Simulation summary

A Zn atom (bonded to 4 O; 3.25 Å from the defect) at interstitial H (charge -1; as a hydroxyl; nearest metals Zn at 2.5 Å, Zn at 2.6 Å, Zn at 2.7 Å, Zn at 2.7 Å and Zn at 2.8 Å) in amorphous oxide of In and Zn in the atomic ratio 1:3 was studied in r²SCAN (remark: not checked against measurements; a learned potential made the glass; it may ionize in a larger cell; metals trap two of the electrons, and in HSE06 such forms are almost never as stable as charge +1; includes a lasting rearrangement of the glass; without the cell's charged background, about 0.2 eV higher per unit of positive charge; with the core hole its sign may differ), where its ΔE_B(Zn 1s, initial state) with respect to the pristine-film Zn average equals 0.28 eV and its Zn 1s binding energy shift in the initial-state approximation, relative to the same atom without the defect equals 0.11 eV. A Zn atom (bonded to 4 O; 2.47 Å from the defect) at interstitial H (charge +1; as a hydroxyl; nearest metals Zn at 2.3 Å, Zn at 2.4 Å, Zn at 2.5 Å, Zn at 2.6 Å and Zn at 3.1 Å) in amorphous oxide of In and Zn in the atomic ratio 1:5 was studied in r²SCAN (remark: not checked against measurements; a learned potential made the glass; without the cell's charged background, about 0.2 eV higher per unit of positive charge; with the core hole its sign may differ), where its ΔE_B(Zn 1s, initial state) with respect to the pristine-film Zn average equals -0.14 eV and its Zn 1s binding energy shift in the initial-state approximation, relative to the same atom without the defect equals 0.08 eV.